Calculated properties

Ni3P in Cmcm, (001) surface, 16.4 Å film; r2SCAN; ⟨dNN⟩ 2.215 Å; extent of the slab's atomic coordinates along the surface normal 15.31 Å; separation of the closest pair of atoms 2.156 Å
Ag5HfMg4 in #123, (101) surface plane, 9.4 Å film; r2SCAN; ⟨dNN⟩ 2.813 Å; extent of the slab's atomic coordinates along the surface normal 9.149 Å; separation of the closest pair of atoms 2.774 Å
WTaN in #129, (100) surface plane, 4.6 Å film; r2SCAN; ⟨dNN⟩ 2.045 Å; extent of the slab's atomic coordinates along the surface normal 3.085 Å; separation of the closest pair of atoms 1.981 Å
InGeTe2 in #166, (11-20) surface plane, 6.4 Å film; r2SCAN; ⟨dNN⟩ 2.943 Å; extent of the slab's atomic coordinates along the surface normal 4.499 Å; separation of the closest pair of atoms 2.795 Å
MgLaIrSi2 in I-4m2, (100) surface, 8.2 Å film; r2SCAN; ⟨dNN⟩ 2.580 Å; extent of the slab's atomic coordinates along the surface normal 6.572 Å; separation of the closest pair of atoms 2.392 Å
face-centered cubic Ag, (311) surface plane, 15.9 Å film; r2SCAN; ⟨dNN⟩ 2.861 Å; extent of the slab's atomic coordinates along the surface normal 14.65 Å; separation of the closest pair of atoms 2.827 Å
TlNO2 in #152, (10-10) surface plane, 11.1 Å film; HSE06; ⟨dNN⟩ 1.646 Å; extent of the slab's atomic coordinates along the surface normal 10.86 Å; separation of the closest pair of atoms 1.228 Å
Hf2NbSnS8 in P2/m, sheet, 2 layers; r2SCAN+D3(BJ); ⟨dNN⟩ 2.508 Å; thickness t measured between outermost atomic centres 8.958 Å; avg. interlayer spacing 5.896 Å
In3Se2S2 in C2/m, (010) surface, 3.9 Å film; r2SCAN; ⟨dNN⟩ 2.534 Å; extent of the slab's atomic coordinates along the surface normal 2.759 Å; separation of the closest pair of atoms 2.502 Å
AlZn2Ba2 in #12, (010) surface plane, 9.9 Å film; r2SCAN; ⟨dNN⟩ 2.817 Å; extent of the slab's atomic coordinates along the surface normal 8.339 Å; separation of the closest pair of atoms 2.395 Å
IrRu5Ti6 in #71, (001) surface plane, 19.4 Å film; r2SCAN; ⟨dNN⟩ 2.609 Å; extent of the slab's atomic coordinates along the surface normal 17.50 Å; separation of the closest pair of atoms 2.482 Å
Ge3C2 in #44, (110) surface plane, 11.4 Å film; r2SCAN; ⟨dNN⟩ 2.023 Å; extent of the slab's atomic coordinates along the surface normal 11.56 Å; separation of the closest pair of atoms 1.911 Å
Co2Fe in #164, (11-20) surface plane, 7.9 Å film; PBEsol; ⟨dNN⟩ 2.367 Å; extent of the slab's atomic coordinates along the surface normal 5.997 Å; separation of the closest pair of atoms 2.327 Å
CaMg2Cu4 in I4/mcm, (101) surface, 11.1 Å film; r2SCAN; ⟨dNN⟩ 2.553 Å; extent of the slab's atomic coordinates along the surface normal 10.23 Å; separation of the closest pair of atoms 2.353 Å
Cd2SeTe in #129, (100) surface plane, 6.3 Å film; r2SCAN; ⟨dNN⟩ 2.733 Å; extent of the slab's atomic coordinates along the surface normal 4.421 Å; separation of the closest pair of atoms 2.607 Å
KN3 in #166, (11-20) surface plane, 6.2 Å film; HSE06; ⟨dNN⟩ 1.565 Å; extent of the slab's atomic coordinates along the surface normal 3.998 Å; separation of the closest pair of atoms 1.173 Å
Ir8Co in I4/mmm, (100) surface, 4.0 Å film; PBEsol; ⟨dNN⟩ 2.523 Å; extent of the slab's atomic coordinates along the surface normal 2.500 Å; separation of the closest pair of atoms 2.454 Å
Sc4CP2 in Pbam, (010) surface, 10.3 Å film; r2SCAN; ⟨dNN⟩ 2.370 Å; extent of the slab's atomic coordinates along the surface normal 9.221 Å; separation of the closest pair of atoms 2.204 Å
PtSnHfSe6 in #146, isolated sheet, 1 layer; r2SCAN+D3(BJ); ⟨dNN⟩ 2.568 Å; thickness t measured between outermost atomic centres 3.042 Å; a-axis lattice constant 6.466 Å
Ag2Au8Cr in #2, (001) surface plane, 22.7 Å film; PBEsol (remark: not the ground state); ⟨dNN⟩ 2.798 Å; extent of the slab's atomic coordinates along the surface normal 21.58 Å; separation of the closest pair of atoms 2.728 Å
IrNaS2 in #164, (11-20) surface plane, 3.6 Å film; r2SCAN; ⟨dNN⟩ 2.414 Å; extent of the slab's atomic coordinates along the surface normal 2.404 Å; separation of the closest pair of atoms 2.280 Å
MgCa4Te5 in #166, (11-20) surface plane, 8.8 Å film; HSE06; ⟨dNN⟩ 2.985 Å; extent of the slab's atomic coordinates along the surface normal 7.060 Å; separation of the closest pair of atoms 2.784 Å
Co5MoTi6 in #65, (010) surface plane, 12.5 Å film; r2SCAN; ⟨dNN⟩ 2.494 Å; extent of the slab's atomic coordinates along the surface normal 10.70 Å; separation of the closest pair of atoms 2.358 Å
Zr2HfN in #36, (100) surface plane, 8.0 Å film; r2SCAN; ⟨dNN⟩ 2.172 Å; extent of the slab's atomic coordinates along the surface normal 6.363 Å; separation of the closest pair of atoms 2.100 Å